Computed values

* Ga1 Mg1 Na1 O12 S3 in R3c: r²SCAN shifted to the HSE06 gap real part of the refractive index at 589 nm with the electric field perpendicular to c 1.57, refractive index at 589 nm for light polarized along c 1.58
* K2 Pd1 S1 Te1 in Imm2: r²SCAN+rVV10 shifted to the HSE06 gap RI at 589 nm (along a) 3.58, refractive index for 589 nm light polarised parallel to the b-axis 2.10, refractive index at 589 nm for light polarized along c 2.87
* In1 La1 Mn1 Te3 in Cmcm: r²SCAN+rVV10 shifted to the HSE06 gap RI at 589 nm (along a) 4.01, refractive index for 589 nm light polarised parallel to the b-axis 3.63, refractive index at 589 nm for light polarized along c 3.79
* Ac1 Ba2 O5 Tl1 in Cmc2_1: r²SCAN shifted to the HSE06 gap RI at 589 nm (along a) 2.10, refractive index for 589 nm light polarised parallel to the b-axis 2.13, refractive index at 589 nm for light polarized along c 2.13
* H8 Mg3 Na2 in C2/m: r²SCAN shifted to the HSE06 gap 589 nm index of refraction with vibration direction approximately normal to (100) 1.72, n(589 nm) at 5° from c 1.76, refractive index for 589 nm light polarised parallel to the b-axis 1.78
* Ca4 S1 Sb2 in I-42d: r²SCAN+rVV10 shifted to the HSE06 gap real part of the refractive index at 589 nm with the electric field perpendicular to c 3.53, refractive index at 589 nm for light polarized along c 3.79
* As4 Na4 Sr3 in Immm: r²SCAN+rVV10 shifted to the HSE06 gap RI at 589 nm (along a) 3.22, refractive index for 589 nm light polarised parallel to the b-axis 3.35, refractive index at 589 nm for light polarized along c 2.92
* Cs3RuOF5 in I4mm: r²SCAN shifted to the HSE06 gap real part of the refractive index at 589 nm with the electric field perpendicular to c 1.58, refractive index at 589 nm for light polarized along c 1.71
* Ba1 Bi2 La1 S6 in P2_1/c: r²SCAN shifted to the HSE06 gap + spin-orbit coupling refractive index for 589 nm light polarised parallel to the b-axis 3.29, n(589 nm, E ⊥ ab) 3.71, RI at 589 nm (along a) 3.96
* SbSI in Pnma: r²SCAN+rVV10 shifted to the HSE06 gap RI at 589 nm (along a) 3.47, refractive index for 589 nm light polarised parallel to the b-axis 3.77, refractive index at 589 nm for light polarized along c 3.13 [expt.: SbSI (phase not stated): refractive index = 3.63 (single crystal, at 633 nm, middle principal value), refractive index = 2.7 (single crystal, least principal value, typical value)]
* CdZnIn4O8 in R3m: r²SCAN shifted to the HSE06 gap real part of the refractive index at 589 nm with the electric field perpendicular to c 2.12, refractive index at 589 nm for light polarized along c 2.09
* Ag3 F8 In1 in P1: r²SCAN shifted to the HSE06 gap n(589 nm) at 16° from c 0.47, n (λ = 589 nm, E at 13° to a) 0.76, RI (λ = 589 nm, close to the ac-plane normal) 1.44